Computed values

According to ωB97X-D3(BJ), gaseous InMe3(py)⁺ (doublet, cation of: trimethyl(pyridine)indium) has a Hirshfeld charge on the In atom of 0.63 e, a least positive Hirshfeld charge on one methyl ligand of -0.09 e, a most positive Hirshfeld charge on one methyl ligand of 0.18 e, a Hirshfeld charge on the pyridine ligand of 0.37 e, a Hirshfeld spin population on the In atom of 0.12 and a lowest Hirshfeld spin population on one methyl ligand of 0.04.
According to ωB97X-D3(BJ), gaseous InBr⁺ (doublet, cation of: indium monobromide) has a Hirshfeld charge on the In atom of 0.93 e, a Hirshfeld charge on the Br atom of 0.07 e, a Hirshfeld spin population on the In atom of 0.61 and a Hirshfeld spin population on the Br atom of 0.39.
At the ωB97X-D3(BJ) level, gaseous In(O)H (name: hydridooxoindium) shows a Hirshfeld charge on the In atom of 0.64 e, a Hirshfeld charge on the O atom of -0.56 e and a Hirshfeld charge on the H atom of -0.08 e.
According to ωB97X-D3(BJ), gaseous In(CH2tBu)Cl2 (name: dichloro(neopentyl)indium) has a Hirshfeld charge on the In atom of 0.60 e, a Hirshfeld charge on the neopentyl ligand of -0.04 e and a Hirshfeld charge on each Cl atom of -0.27 e.
At the ωB97X-D3(BJ) level, gaseous InMe2Ph (name: dimethyl(phenyl)indium) shows a Hirshfeld charge on the In atom of 0.59 e, a Hirshfeld charge on each methyl ligand of -0.19 e and a Hirshfeld charge on the phenyl ligand of -0.21 e.
According to ωB97X-D3(BJ), gaseous In(vinyl)3⁻ (doublet, anion of: trivinylindium) has a Hirshfeld charge on the In atom of 0.18 e, a Hirshfeld charge on each vinyl ligand of -0.39 e, a Hirshfeld spin population on the In atom of 0.71 and a Hirshfeld spin population on each vinyl ligand of 0.10.
At the ωB97X-D3(BJ) level, gaseous InH3(NH3)⁺ (doublet, in loosely held pieces, cation of: amminetrihydridoindium) shows a Hirshfeld charge on the In atom of 0.47 e and a Hirshfeld spin population on the In atom of 0.73.
At the ωB97X-D3(BJ) level, gaseous InMe(NH2) (name: amido(methyl)indium) shows a Hirshfeld charge on the In atom of 0.42 e, a Hirshfeld charge on the methyl ligand of -0.17 e, a Hirshfeld charge on the amido ligand of -0.25 e, a Hirshfeld spin population on the In atom of 0.72, a Hirshfeld spin population on the methyl ligand of 0.20 and a Hirshfeld spin population on the amido ligand of 0.08.
According to ωB97X-D3(BJ), gaseous InMe2(AsH3)⁻ (singlet, anion of: (arsine)dimethylindium) has a Hirshfeld charge on the In atom of -0.15 e, a Hirshfeld charge on each methyl ligand of -0.41 e and a Hirshfeld charge on the arsine ligand of -0.03 e.
At the ωB97X-D3(BJ) level, gaseous InH2F (name: fluorodihydridoindium) shows a Hirshfeld charge on the In atom of 0.62 e, a Hirshfeld charge on each H atom of -0.12 e and a Hirshfeld charge on the F atom of -0.39 e.
According to ωB97X-D3(BJ), gaseous InCl2(NEt2) (name: dichloro(diethylamido)indium) has a Hirshfeld charge on the In atom of 0.63 e, a least positive Hirshfeld charge on one Cl atom of -0.27 e, a most positive Hirshfeld charge on one Cl atom of -0.25 e and a Hirshfeld charge on the diethylamido ligand of -0.11 e.
According to ωB97X-D3(BJ), gaseous InH(NMe2) (name: (dimethylamido)hydridoindium) has a Hirshfeld charge on the In atom of 0.37 e, a Hirshfeld charge on the lone H on the central In of -0.13 e, a Hirshfeld charge on the dimethylamido ligand of -0.24 e, a Hirshfeld spin population on the In atom of 0.75, a Hirshfeld spin population on the lone H on the central In of 0.16 and a Hirshfeld spin population on the dimethylamido ligand of 0.10.
At the ωB97X-D3(BJ) level, gaseous In(iPr)3 (name: triisopropylindium) shows a Hirshfeld charge on the In atom of 0.54 e and a Hirshfeld charge on each isopropyl ligand of -0.18 e.
According to ωB97X-D3(BJ), gaseous In(vinyl)3⁺ (doublet, cation of: trivinylindium) has a Hirshfeld charge on the In atom of 0.74 e, a least positive Hirshfeld charge on one vinyl ligand of -0.02 e, a most positive Hirshfeld charge on one vinyl ligand of 0.29 e, a Hirshfeld spin population on the In atom of 0.11, a lowest Hirshfeld spin population on one vinyl ligand of 0.04 and a highest Hirshfeld spin population on one vinyl ligand of 0.82.
At the ωB97X-D3(BJ) level, gaseous InMeEt (name: ethyl(methyl)indium) shows a Hirshfeld charge on the In atom of 0.39 e, a Hirshfeld charge on the methyl ligand of -0.20 e, a Hirshfeld charge on the ethyl ligand of -0.18 e, a Hirshfeld spin population on the In atom of 0.69, a Hirshfeld spin population on the methyl ligand of 0.14 and a Hirshfeld spin population on the ethyl ligand of 0.17.
According to ωB97X-D3(BJ), gaseous InMe2(PH3)⁺ (singlet, cation of: dimethyl(phosphine)indium) has a Hirshfeld charge on the In atom of 0.72 e, a Hirshfeld charge on each methyl ligand of -0.05 e and a Hirshfeld charge on the phosphine ligand of 0.37 e.
At the ωB97X-D3(BJ) level, gaseous InMe2(CF3) (name: dimethyl(trifluoromethyl)indium) shows a Hirshfeld charge on the In atom of 0.61 e, a Hirshfeld charge on each methyl ligand of -0.15 e and a Hirshfeld charge on the trifluoromethyl ligand of -0.30 e.
According to ωB97X-D3(BJ), gaseous InMe2(vinyl) (name: dimethyl(vinyl)indium) has a Hirshfeld charge on the In atom of 0.59 e, a Hirshfeld charge on each methyl ligand of -0.19 e and a Hirshfeld charge on the vinyl ligand of -0.20 e.
According to ωB97X-D3(BJ), gaseous InMe2(tBu)⁺ (doublet, cation of: (tert-butyl)dimethylindium) has a Hirshfeld charge on the In atom of 0.74 e, a Hirshfeld charge on each methyl ligand of -0.04 e, a Hirshfeld charge on the tert-butyl ligand of 0.34 e, a Hirshfeld spin population on the In atom of 0.14, a Hirshfeld spin population on each methyl ligand of 0.04 and a Hirshfeld spin population on the tert-butyl ligand of 0.79.
According to ωB97X-D3(BJ), gaseous InMe2 (name: dimethylindium) has a Hirshfeld charge on the In atom of 0.40 e, a Hirshfeld charge on each methyl ligand of -0.20 e, a Hirshfeld spin population on the In atom of 0.70 and a Hirshfeld spin population on each methyl ligand of 0.15.
According to ωB97X-D3(BJ), gaseous InH3(py) (name: trihydrido(pyridine)indium) has a Hirshfeld charge on the In atom of 0.27 e, a Hirshfeld charge on each lone H on the central In of -0.18 e and a Hirshfeld charge on the pyridine ligand of 0.26 e.
At the ωB97X-D3(BJ) level, gaseous InCl2(StBu)⁻ (doublet, anion of: (tert-butanethiolato)dichloroindium) shows a Hirshfeld charge on the In atom of 0.23 e, a Hirshfeld charge on each Cl atom of -0.42 e, a Hirshfeld charge on the tert-butanethiolato ligand of -0.41 e, a Hirshfeld spin population on the In atom of 0.68, a Hirshfeld spin population on each Cl atom of 0.09 and a Hirshfeld spin population on the tert-butanethiolato ligand of 0.15.
At the ωB97X-D3(BJ) level, gaseous In(iPr)2⁺ (singlet, cation of: diisopropylindium) shows a Hirshfeld charge on the In atom of 0.83 e and a Hirshfeld charge on each isopropyl ligand of 0.09 e.
According to ωB97X-D3(BJ), gaseous InMe3(NMe3)⁻ (doublet, in loosely held pieces, anion of: trimethyl(trimethylamine)indium) (remark: the ion is at best metastable) has a Hirshfeld charge on the In atom of 0.13 e and a Hirshfeld spin population on the In atom of 0.69.